Calculated properties

When Ge1 Se2 Sn1 (space group No. 31) (uniaxial ε_[100] = +1%, ε_⊥ = 0) is calculated with hybrid DFT (HSE06), the calculated energy gap is 1.11 eV.

We ran vdW-DF3-opt1 on C4F12O5Sb2 (space group C2/c) (at 1 GPa) and found that its calculated energy gap is 3.80 eV.

When Ge1 Ni3 Pd2 Si3 (space group No. 38) is calculated with DFT (r2SCAN), the calculated energy gap is 0.00 eV.

When K1 La2 Mn1 O5 (space group No. 71) (up-up-down spin configuration) is calculated with hybrid DFT (HSE06) (remark: doubtful: the run may have ended in a false, metastable or unconverged electronic or spin state), the calculated energy gap is 0.00 eV.

When Au2Pb3 (space group P63/mmc) is calculated with mBEEF, the calculated energy gap is 0.00 eV.

When HfPd (space group Pmma) (on the lattice of TiPd) is calculated with DFT (LDA), the calculated energy gap is 0.00 eV.

We ran HSE03 on Na2 Se2 Sr1 (space group No. 164) and found that its calculated energy gap is 3.18 eV.

When Hf1 O8 Ti3 (space group No. 89) is calculated with rVV10, the calculated energy gap is 2.11 eV.